Simulation summary

When a C atom (in C3H8AlO2; bonded to 3 H and C; one of 2 alike) of the adsorbed product of the step O-AlMe(OiPr)* + H2O → O-Al(OH)(OiPr)* + CH4 (earlier: AlMe2(OiPr) monomer binds at O-H and loses Me as CH4) on OH-terminated α-cristobalite SiO2(101) bearing 4.9 single Si–OH groups per square nanometer (coverage = 0.61/nm2) is calculated with r2SCAN+rVV10 (remark: the product may have lower forms), the internuclear distance of the carbon-hydrogen bond is 1.09 angstrom, the C–C bond length is 1.52 angstrom and the z − z(top heavy atom of the adsorbate-free surface) is 3.3 angstrom.
When a C atom (bonded to H, 2 C and Ru; one of 6 alike) of intact adsorbed (benzene)(1,3-cyclohexadiene)ruthenium on Mo(110), with half a layer of O in threefold hollows (2×1) (coverage 0.89 per nm²) is calculated with r2SCAN+rVV10 (remark: partly dissociated, with a bond stretched by over 18%; at best metastable, as a reacted form is lower), the internuclear distance of the carbon-hydrogen bond is 1.08 angstrom, the C–C bond length is 1.42 angstrom, the internuclear distance of the carbon-ruthenium bond is 2.17 angstrom and the z − z(top heavy atom of the adsorbate-free surface) is 2.1 angstrom.
When a C atom (in C4H10NSi; bonded to 3 H and C) of reacted SiH3(NEt2) (split into C4H10NSi (on Ru) and 3 × H (on Ru)) on bare Ru(0001) (coverage 0.99 per nm²) is calculated with r2SCAN+rVV10 (remark: other products may be lower), the internuclear distance of the carbon-hydrogen bond is 1.09 angstrom, the C–C bond length is 1.52 angstrom and the z − z(top heavy atom of the adsorbate-free surface) is 4.4 angstrom.
We ran r2SCAN+rVV10 on a C atom (bonded to H, 2 C and Hf; one of 5 alike) of intact adsorbed HfCp(NMe2)3 on amorphous HfO2 with 6.7 OH per nm² (coverage 0.84 per nm²) (remark: one small patch, and a learned potential made the glass; at best metastable, as a reacted form is lower; a bond of the surface opens) and found that its internuclear distance of the carbon-hydrogen bond is 1.08 angstrom, its shortest C-C bond distance is 1.41 angstrom, its longest C–C bond length is 1.42 angstrom, its internuclear distance of the carbon-hafnium bond is 2.58 angstrom and its z − z(top heavy atom of the adsorbate-free surface) is 3.5 angstrom.
We ran r2SCAN+rVV10 on a C atom (in C3H9Si; bonded to 3 H and Si; one of 3 alike) of the adsorbed product of the step O-H* + SiMe3(NMe2) → O-SiMe3* + HNMe2 on Si(100)-(2×1), with one OH and one H on each dimer, and every OH on the same side of the row (coverage 0.85 per nm²) (remark: the product may have lower forms) and found that its internuclear distance of the carbon-hydrogen bond is 1.09 angstrom, its internuclear distance of the carbon-silicon bond is 1.86 angstrom and its z − z(top heavy atom of the adsorbate-free surface) is 2.0 angstrom.
When a C atom (in C12H31N4W; bonded to 3 H and C; one of 6 alike) of reacted W(NtBu)2(NMe2)2 (turned into C12H31N4W (with H from the slab, on O)) on amorphous Al2O3 with 7.2 OH groups/nm² (coverage = 0.45/nm2) is calculated with r2SCAN+rVV10 (remark: one small patch, and a learned potential made the glass; the surface is metastable, as it has a lower form; other products may be lower), the internuclear distance of the carbon-hydrogen bond is 1.09 angstrom, the C–C bond length is 1.53 angstrom and the z − z(top heavy atom of the adsorbate-free surface) is 4.3 angstrom.